First-principles data

compound	symmetry	case	method	result
Rh3Ru4Sc8	Pm-3m, No. 221	-	DFT-PBE	energy of formation -0.7 eV/atom
Ga2Co4WZr	R-3m, No. 166	-	DFT (r2SCAN)	density 10.27 g/cm³; energy above competing phases 12 meV/atom; cohesive energy 5.05 eV/atom; states at Fermi level 0.20 per eV per atom
Cl6O7	C2, No. 5	-	r2SCAN+D4	density 2.12 g/cm³
La2I3	P-3m1	-	r2SCAN+rVV10	density 5.98 g/cm³; cohesive energy 3.98 eV/atom; states at Fermi level 0.464 per eV per atom
RbNiC2N2Br	I4/mmm, No. 139	-	DFT (r2SCAN)	energy of formation -0.4 eV/atom
Sn5Li2	P4/mbm, No. 127	-	DFT (r2SCAN)	density 6.13 g/cm³; energy above competing phases 37 meV/atom; cohesive energy 2.93 eV/atom; states at Fermi level 0.38 per eV per atom
Al4Ga2O9	P-3c1, No. 165	start: r²SCAN	G0W0 from r2SCAN	least direct gap by G0W0 from r2SCAN 7.88 eV; excess of the least direct gap over the band gap by G0W0 from r2SCAN 0.05 eV
hexagonal Na3Sb	P63/mmc, No. 194	-	DFT-PBE	net moment 0.0 μB/atom
YAuO2	R-3m	-	r2SCAN+rVV10	energy of formation -2.5 eV/atom
K3SbS4	I-43m, No. 217	-	r2SCAN+rVV10	energy of formation -1.1 eV/atom
BeWB	P-6m2, No. 187	spin-restricted	DFT-PBE	volume 9 Å³/atom
quadruple perovskite ThMn4Cu3O12	-	-	PBEsol+DMFT at 600 K, paramagnetic	mass enhancement by DMFT 4.1; electronic heat capacity coefficient γ by DMFT, per formula unit 300.0 mJ/(mol K²); largest instantaneous local moment along one axis by DMFT 3.04 μB; paramagnet's largest lasting local moment along one axis by DMFT 2.8 μB; paramagnet's gap by DMFT 0.0 eV
WMnTbO6	P1, No. 1	-	r2SCAN+U	energy of formation -2.7 eV/atom
Ru2Li3F12	Cmm2, No. 35	-	r2SCAN+rVV10	volume 11 Å³/atom
KIF6	Fm-3m, No. 225	-	DFT-PBE	theoretical least direct gap 4.22 eV
CrCo2Br6	Pnnm, No. 58	-	PBE+U	energy of formation -0.6 eV/atom